First-principles data

SnVTe$_{4}$ (P3m1, no. 156), collinear AFM, moments changing sign from one (0001) plane to the next by DFT-LDA (remark: doubtful: it includes the strain energy of another functional's geometry) -> energy relative to the ferromagnetic start -0.06 meV per V atom
Mg2ScV (Pmmm), no spin by GGA-PBEsol (remark: doubtful: it includes the strain energy of another functional's geometry) -> energy relative to the ferromagnetic start 311.3 meV per V atom
VBiS$_{4}$ (P$\bar{6}$m2, no. 187), spin polarization neglected by MS2 (remark: doubtful: it includes the strain energy of another functional's geometry) -> energy relative to the ferromagnetic start 247.3 meV per V atom
VBaO$_{2}$S (Pmm2, no. 25), spin polarization neglected by GGA-PBEsol -> energy relative to the ferromagnetic start 72.94 meV per V atom
InVSe4 (P21/c), no spin by r²SCAN (remark: doubtful: it includes the strain energy of another functional's geometry) -> energy relative to the ferromagnetic start 563.3 meV per V atom
trirutile VTa$_{2}$O$_{6}$, collinear AFM, moments changing sign from one (001) plane to the next by r2SCAN0 (remark: doubtful: it includes the strain energy of another functional's geometry) -> energy relative to the ferromagnetic start 51.24 meV per V atom
CrVO4-type PVO4 (Cmcm), no spin by DFT-LDA (remark: doubtful: it includes the strain energy of another functional's geometry) -> energy relative to the ferromagnetic start 141.7 meV per V atom
PbVO3 (P4mm), spins alternating (110) planes by DFT-LDA (remark: doubtful: it includes the strain energy of another functional's geometry) -> energy relative to the ferromagnetic start -16.17 meV per V atom
AlVNa$_{2}$O$_{4}$ (C2/m, no. 12), spin polarization neglected by GGA-PBE (remark: doubtful) -> energy relative to the ferromagnetic start 564.5 meV per V atom
Pt$_{2}$VZrSi$_{2}$ (Pmn2$_{1}$, no. 31), spin polarization neglected by LAK (remark: doubtful: it includes the strain energy of another functional's geometry) -> energy relative to the ferromagnetic start 370.8 meV per V atom
HfVO4 (P21), no spin by DFT-LDA (remark: doubtful: it includes the strain energy of another functional's geometry) -> energy relative to the ferromagnetic start 96.30 meV per V atom
NbTaV$_{2}$O$_{8}$ (Pm, no. 6), spin polarization neglected by DFT-LDA (remark: doubtful) -> energy relative to the ferromagnetic start 141.8 meV per V atom